Computed values

[rev-vdW-DF2] hexagonal Ag₂BrI in P6₃mc: theoretical band gap E_g = 1.0 eV